Within HSE06, N on As's site next to a vacancy of Ga in zinc-blende GaAs (F-43m) (charge -1, spin 1, about Cs symmetry, nucleus: As with 4 Ga at 2.45 to 2.49 Å, 4.09 Å from the atom with the most spin, mean of 2 alike) (remark: the isotropic part lacks core polarization; in a test radical the isotropic part was over 25% off the all-electron value) is found to have a smallest-magnitude principal value of the ⁷⁵As hyperfine tensor of 7.37 MHz, a principal HFCC A(⁷⁵As), intermediate in magnitude of 7.97 MHz and an arsenic-75 hyperfine tensor eigenvalue with the largest absolute value of 31.3 MHz.